crystal & case & functional & remark & 0 K thermochemical threshold energy [eV] \\
\hline
gas-phase dissociative ionization e⁻ + BMe(OMe) → B(OMe) + CH3⁺ + 2 e⁻ & - & r2SCAN-D4//ωB97X-D3(BJ) & not checked against measurements & 12.71 \\
electron-impact cracking of RhH(OAc)2 gas to RhH(OAc)⁺ + OAc + 2e⁻ & - & r2SCAN-D4//ωB97X-D3(BJ) & not checked against measurements & 11.80 \\
gas-phase dissociative electron attachment e⁻ + SiMe2(NMe2) → SiMe(NMe2) + CH3⁻ & - & PBE0-D3(BJ)//ωB97X-D3(BJ) & not checked against measurements & 2.24 \\
formation of the Si(NCO)⁺/F⁻ ion pair in electron collisions with free SiF(NCO) molecules & - & CCSD(T)//ωB97X-D3(BJ) & not checked against measurements & 9.91 \\
dissociative electron capture by gaseous POBr2 to give POBr + Br⁻ & - & CCSD(T)//ωB97X-D3(BJ) & not checked against measurements & -2.29 \\
gas-phase ion-pair formation e⁻ + WF6(SMe2) → WF5(SMe2)⁺ + F⁻ + e⁻ & - & B2GP-PLYP-D3(BJ)//ωB97X-D3(BJ) & not checked against measurements & 8.34 \\
gas-phase ion-pair formation e⁻ + AsMe2Ph → AsMe2⁺ + Ph⁻ + e⁻ & - & r2SCAN-D4//ωB97X-D3(BJ) & not checked against measurements & 10.05 \\
ionizing collision of an electron with a free PH2I molecule producing PH2 + I⁺ + 2e & - & ωB97M-V//ωB97X-D3(BJ) & not checked against measurements & 12.42 \\
dissociative electron capture by gaseous SOF2 to give SOF + F⁻ & - & CCSD(T)//ωB97X-D3(BJ) & not checked against measurements & 0.64 \\
dissociative (e,2e) reaction of gas-phase B2(OH)4 leading to atomic H and rearranged HOB(OH)B(O)OH⁺ & parent molecule: tetrahydroxydiboron & r2SCAN-D4//ωB97X-D3(BJ) & not checked against measurements & 9.39 \\
gas-phase dissociative ionization e⁻ + Ir(iPr-amd)(CO)2 → Ir(iPr-amd)(CO)⁺ + CO + 2 e⁻ & iPr-amd: N,N'-diisopropylacetamidinato & ωB97M-V//ωB97X-D3(BJ) & not checked against measurements & 9.28 \\
gas-phase dissociative ionization e⁻ + SeMe(iPr) → SeMe + iPr⁺ + 2 e⁻ & - & B2GP-PLYP-D3(BJ)//ωB97X-D3(BJ) & not checked against measurements & 9.80 \\
formation of the SOF2⁺/F⁻ ion pair in electron collisions with free SOF3 molecules & - & PBE0-D3(BJ)//ωB97X-D3(BJ) & not checked against measurements & 9.88 \\
the gas-phase dissociative ionization e⁻ + TiCpCl3 → TiCl3 + Cp⁺ + 2 e⁻ & - & PBE0-D3(BJ)//ωB97X-D3(BJ) & not checked against measurements & 11.33 \\
gas-phase dissociative electron attachment e⁻ + SnMe3(SiMe3) → SnMe3 + SiMe3⁻ & - & B2GP-PLYP-D3(BJ)//ωB97X-D3(BJ) & not checked against measurements & 2.21 \\
gas-phase dissociative ionization e⁻ + GaMe2(NC4H8) → GaMe(NC4H8) + CH3⁺ + 2 e⁻ & ligand: pyrrolidino & PBE0-D3(BJ)//ωB97X-D3(BJ) & not checked against measurements & 13.17 \\
ionizing collision of an electron with a free BCl2(NH2) molecule producing BCl(NH2) + Cl⁺ + 2e & - & B2GP-PLYP-D3(BJ)//ωB97X-D3(BJ) & not checked against measurements & 17.99 \\
the gas-phase dissociative electron attachment e⁻ + InHF2 → InF2⁻ + H & - & r2SCAN-D4//ωB97X-D3(BJ) & not checked against measurements & -0.25 \\
electron-impact cracking of SnF(OH)3 gas to SnF(OH)2⁺ + OH + 2e⁻ & - & PBE0-D3(BJ)//ωB97X-D3(BJ) & not checked against measurements & 12.24 \\
CH2F⁻ + I dissociation channel of electron attachment to an isolated CH2FI molecule & - & B2GP-PLYP-D3(BJ)//ωB97X-D3(BJ) & not checked against measurements & 2.08 \\
electron-impact cracking of Ru(CO)3(PF3) gas to Ru(CO)2(PF3)⁺ + CO + 2e⁻ & - & PBE0-D3(BJ)//ωB97X-D3(BJ) & not checked against measurements & 9.23 \\
the gas-phase dissociative electron attachment e⁻ + PO2H → PO2⁻ + H & - & ωB97M-V//ωB97X-D3(BJ) & not checked against measurements & -0.01 \\
gas-phase dissociative ionization e⁻ + SiBr(OMe)3 → Si(OMe)3 + Br⁺ + 2 e⁻ & - & r2SCAN-D4//ωB97X-D3(BJ) & not checked against measurements & 16.13 \\
gas-phase dissociative electron attachment e⁻ + ZrCl4(py) → ZrCl3(py)⁻ (rearranged) + Cl & py: pyridine & r2SCAN-D4//ωB97X-D3(BJ) & not checked against measurements & 2.49 \\
ionizing collision of an electron with a free MoO2 molecule producing MoO + O⁺ + 2e & - & PBE0-D3(BJ)//ωB97X-D3(BJ) & not checked against measurements & 19.99 \\
gas-phase dissociative ionization e⁻ + WO2Et2 → WO2Et⁺ + C2H5 + 2 e⁻ & - & PBE0-D3(BJ)//ωB97X-D3(BJ) & not checked against measurements & 11.39 \\
gas-phase dissociative attachment (e + SnF4(AsH3) → AsH3 + SnF4⁻) & - & r2SCAN-D4//ωB97X-D3(BJ) & not checked against measurements & -2.07 \\
dissociative electron capture by gaseous GeH3 to give GeH2 + H⁻ & - & CCSD(T)//ωB97X-D3(BJ) & not checked against measurements & 1.72 \\
gas-phase ion-pair formation e⁻ + GeHMe3 → GeHMe2⁺ + CH3⁻ + e⁻ & - & B2GP-PLYP-D3(BJ)//ωB97X-D3(BJ) & not checked against measurements & 10.11 \\
gas-phase ion-pair formation e⁻ + SiF4(PMe3) → SiF4⁻ + PMe3⁺ + e⁻ & - & B2GP-PLYP-D3(BJ)//ωB97X-D3(BJ) & not checked against measurements & 8.28 \\
gas-phase dissociative ionization e⁻ + TaF5(PMe3) → TaF4(PMe3) + F⁺ + 2 e⁻ & - & B2GP-PLYP-D3(BJ)//ωB97X-D3(BJ) & not checked against measurements & 23.64 \\
gas-phase ion-pair formation e⁻ + ZrCl3(NMe2) → ZrCl2(NMe2)⁺ + Cl⁻ + e⁻ & - & PBE0-D3(BJ)//ωB97X-D3(BJ) & not checked against measurements & 8.22 \\